[HSE06] monoclinic HfO2, As replacing Hf, charge 0, spin 1/2, about C1 symmetry, nucleus: O with 1 As at 1.79 Å and 2 Hf at 2.13 to 2.18 Å, 1.79 Å from the atom with the most spin (remark: this charge is never the stable one): oxygen-17 hyperfine interaction tensor eigenvalue closest to zero = -12.0 MHz, intermediate-magnitude principal value of the ¹⁷O hyperfine tensor = -12.2 MHz, ¹⁷O principal hyperfine coupling constant (largest in magnitude) = -60.2 MHz, core correction A1c to the ¹⁷O Fermi-contact hyperfine coupling = 12.7 MHz
[r2SCAN] amorphous In-Zn-O with In:Zn = 1:2, O atom (bonded to 4 In; 3.19 Å from the defect) at interstitial H (charge +1; as a hydroxyl; nearest metals Zn at 2.4 Å, Zn at 2.6 Å, Zn at 2.6 Å, In at 2.7 Å and Zn at 2.8 Å) (remark: not checked against measurements; a learned potential made the glass; without the cell's charged background, about 0.2 eV higher per unit of positive charge; with the core hole its sign may differ): initial-state oxygen 1s core-electron binding energy minus its mean value in the film without defects = 0.42 eV, defect-induced initial-state shift in the O 1s binding energy of the same atom = -0.01 eV
[RPBE] diffusion of the Si vacancy along the coincidence interface of B20 CoSi(001) with Ti(0001), surface cell ratio 6:15, misorientation 0°, Ti strain ε1 = 3.4%, ε2 = -0.5% (remark: the same calculation in r2SCAN missed its lab check; an idealized interface; metastable, as the host can rebuild around the defect; not relaxed in its magnetic state; may depend on the cell's width; the interface was relaxed in a higher electronic state): migration energy along [100] = 1.22 eV, minimum migration barrier over directions, relative to the bulk value = 0.30 eV, migration barrier in the easiest direction minus the bulk's, plus the segregation energy = -0.36 eV
[HSE06 + Boltzmann transport with a constant mean free path] fcc Ba, r2SCAN lattice parameters and atomic positions (remark: not checked against measurements; this method found a gap on its coarse mesh, which may be false; the lattice has imaginary phonons at 295 K in one or more functionals): transverse orbital magnetoresistance Δρ/ρ at Bλ = 100 T nm (averaged over three axes) = 16 %, transverse orbital magnetoresistance Δρ/ρ at Bλ = 1000 T nm (averaged over three axes) = 370 %, three-axis-averaged longitudinal orbital magnetoresistance at Bλ = 100 T·nm = 16 %, three-axis-averaged longitudinal orbital magnetoresistance at Bλ = 1000 T·nm = 240 %
[r²SCAN-D4//ωB97X-D3(BJ)] gaseous InCl(OiPr), name: chloro(isopropoxo)indium (remark: not checked against measurements): vertical ionisation energy (VIE) = 8.27 eV, electron affinity at the fixed neutral geometry = 2.12 eV, EA (adiabatic) = 2.83 eV, VDE of the anion = 3.22 eV
[rev-vdW-DF2] RhCl(PF3)* → Rh(PF3)* + Cl* on Rh(211) (remark: this method puts whole depositions too far uphill): ΔEr (each adsorbed species calculated separately) = -0.19 eV
[ωB97M-V//PBE0-D3(BJ)] the gas-phase reaction Se(NMe2)2 → Se(NMe2) + NMe2 (remark: not checked against measurements): reaction enthalpy for bond cleavage at 298 K = 178.0 kJ/mol, ΔG (298 K, 1 bar) = 117 kJ/mol, ΔG (500 K, 1 bar) = 76 kJ/mol, ΔG (700 K, 1 bar) = 36 kJ/mol
[rev-vdW-DF2] 3-atom Cu nanocluster on the (0001) face of 4H-SiC, with one hydrogen atom bound to each outermost silicon atom, most favorable adsorption geometry found, cluster unreacted with the surface (remark: the same calculation in r2SCAN+rVV10 missed its lab check; rests on an intact structure that is metastable against reacting with the surface): Eb/n relative to isolated adatoms (positive = attractive) = 1.12 eV, energy to remove one atom from the cluster as an isolated adatom = 1.39 eV, excess energy per atom relative to the bulk metal = 1.98 eV, Eb/n relative to isolated gas-phase atoms (positive = bound) = 1.62 eV
[HSE06 ΔSCF on r²SCAN+rVV10 geometries] (0001)-oriented β-Si3N4 with surface concentrations of 6.0 × 10¹⁴ NH2/cm² and 6.0 × 10¹⁴ NH/cm², Al atom (bonded to 3 C, and to N of the surface) of intact adsorbed AlMe3, θ = 0.67 nm⁻² (remark: its lab check passed, but had no case like this; its calibration, in a metal, may not carry over): Al 2p3/2 BE (vs. E_vac of the adsorbate-free surface, one-point calibration to experiment) = 75.93 eV
[r2SCAN] cubic In2O3, C replacing O neighboring C replacing O, charge +4, C1 symmetry, local vibrational mode: the 4th highest of 6 found about its light atoms (remark: its lab check passed, but had no case like this; further local modes may be missing): harmonic vibrational frequency shift on substituting ¹³C for both ¹²C atoms of the defect = -26.4 cm^-1
[r²SCAN + Boltzmann transport] fcc Ir(111) roughened by a half-monolayer strip of its own atoms between two straight steps, step spacing ≈ 14.1 Å, surface cell area 77 Å² (remark: this method missed its lab check): diffuse scattering fraction 1 - p (0 for specular scattering) = 0.731, resistivity increase due to surface scattering times film thickness, per surface, for thick films, averaged over the direction of current flow = 4.29 μΩ cm nm, surface-scattering resistivity × thickness per surface of a thick film, for transport along the steps in the [10-1] direction = 3.59 μΩ cm nm, surface-scattering resistivity × thickness per surface of a thick film, for transport across the steps along [1-21] = 5.00 μΩ cm nm
[RPBE] Cu (space group Fm-3m) (remark: not checked against measurements): electron-phonon coupling constant λ = 0.131, transport e-ph coupling strength λtr = 0.129, logarithmic mean phonon energy, ω_log = 17.4 meV [lab value: electron–phonon coupling constant 0.08 (femtosecond pump-probe reflectivity)]